{"compound": "CaScCu₂Pb₂", "space_group": "P-3m1", "method": "r2SCAN-L", "average DOS within approximately ±0.2 eV of the Fermi level [states/eV per atom]": 0.439}
{"compound": "Hf₂MoSiC₄", "space_group": "P3m1", "system": "+1.5% [1-100] uniaxial strain", "method": "AM05", "average DOS within approximately ±0.2 eV of the Fermi level [states/eV per atom]": 0.288, "σ_uniaxial (tensile > 0) [GPa]": 2.756}
{"compound": "Ti₅V", "space_group": "P-62m", "method": "r2SCAN+rVV10", "average DOS within approximately ±0.2 eV of the Fermi level [states/eV per atom]": 1.361}
{"compound": "Mo2Cu", "space_group": "I4/mmm", "method": "TPSS", "average DOS within approximately ±0.2 eV of the Fermi level [states/eV per atom]": 1.080, "Fermi velocity averaged over the Fermi surface [10⁵ m/s]": 2.599}
{"compound": "AgCuAl2", "space_group": "Pmmm", "method": "DFT-HSE06", "average DOS within approximately ±0.2 eV of the Fermi level [states/eV per atom]": 0.257, "Fermi velocity averaged over the Fermi surface [10⁵ m/s]": 11.46}
{"compound": "MgZr2Rh", "space_group": "P4mm", "system": "+1.5% uniaxial strain along [110]", "method": "WC", "average DOS within approximately ±0.2 eV of the Fermi level [states/eV per atom]": 0.520, "Fermi velocity averaged over the Fermi surface [10⁵ m/s]": 3.888}
{"compound": "MgHf₃As₄", "space_group": "Pm-3m", "method": "DFT-r2SCAN", "average DOS within approximately ±0.2 eV of the Fermi level [states/eV per atom]": 0.298}
{"compound": "LuZr₃", "space_group": "P4/mmm", "method": "r2SCAN+SOC", "average DOS within approximately ±0.2 eV of the Fermi level [states/eV per atom]": 1.363, "Fermi velocity averaged over the Fermi surface [10⁵ m/s]": 2.643}
{"compound": "YCdGa", "space_group": "P6₃mc", "system": "under 4 GPa pressure", "method": "LDA (VWN)", "average DOS within approximately ±0.2 eV of the Fermi level [states/eV per atom]": 0.165}
{"compound": "PtNiGeSi", "space_group": "Pmm2", "method": "HSEsol", "average DOS within approximately ±0.2 eV of the Fermi level [states/eV per atom]": 0.163, "Fermi velocity averaged over the Fermi surface [10⁵ m/s]": 8.185}
{"compound": "Rh₃Cd₂Sb", "space_group": "P-3m1", "system": "in the Rh₃Zn₂Sb lattice", "method": "vdW-DF-cx", "average DOS within approximately ±0.2 eV of the Fermi level [states/eV per atom]": 0.583}
{"compound": "Mo₃Ru", "space_group": "Immm", "system": "in the Nb₃Ru lattice", "method": "DFT-r2SCAN", "average DOS within approximately ±0.2 eV of the Fermi level [states/eV per atom]": 0.987, "Fermi velocity averaged over the Fermi surface [10⁵ m/s]": 3.952, "direction-averaged ωp [eV]": 5.636, "ρ × λ (directional average) [10⁻¹⁶ Ω m²]": 7.689}